DFT results

r²SCAN predicts that Hf2Mn3Al (#194) has a real part of the dielectric function at 633 nm of 0.43 and an imaginary dielectric function ε2(633 nm) of 24.